Formula & Symmetry & System & Theory & Remark & Result \\
\hline
Hf3Ti3C2N3 & Cm & - & DFT-r2SCAN & - & incompressibility 221 GPa \\
Zr₁₁NbSn₆ & P-31m & - & DFT-r2SCAN & - & density ρ 7.64 g/cm3; energy relative to competing phases 69 meV per atom; cohesion energy 5.42 eV atom⁻¹; Fermi-level density of states 0.37 per eV per atom \\
Li₂AuSc₂O₄Cl & R-3m & (0001) surface & DFT-r2SCAN & - & E_vac − E_VBM 7.29 eV \\
Ti₂V₄O₁₃ & C2/m & - & DFT-r2SCAN & the magnetic order is undecided & net magnetic moment μ 0.11 μ_B/atom \\
CsSc₄Zr₃N₈ & P-6m2 & - & r2SCAN+rVV10 & - & density ρ 5.62 g/cm3; cohesion energy 6.55 eV atom⁻¹ \\
AgAlS2 & Pna21 & (010) surface & RPBE & - & H adsorption energy (RPBE) 1.01 eV \\
TaPt7 & P4/mmm & (201) surface & DFT-r2SCAN & - & work function Φ 5.44 eV \\
CsV₄C₄ & Cmmm & - & DFT-r2SCAN & - & volume 15.1 Å3/atom \\
Mg₂Sc₂SbN₅ & P-1 & Zn_Sc defect & the study of a defect (r2SCAN+rVV10, against HSE06's band edges) & - & defect formation enthalpy at mid-gap EF under the growth conditions most favourable to the defect 0.56 eV \\
CaMgO₂ & Pmmn & - & DFT-HSE06 & - & calculated energy band gap 5.95 eV \\
Pt₂Ge & I4/mmm & (001) surface & DFT-r2SCAN & - & surface energy σ 1.14 J m⁻² \\
Fe2Cr3O12 & P21/c & - & r2SCAN+U+rVV10 & - & ΔHf -1.59 eV atom⁻¹ \\